First-principles data

Crystal & Space group & Functional & Absorption of a small sphere in water (400 to 700 nm) [μm²/μm³] & Absorption of a small sphere in water (700 to 1350 nm) [μm²/μm³] \\
\hline
NbCr & Pm-3m & r²SCAN & 7.7 & 5.7 \\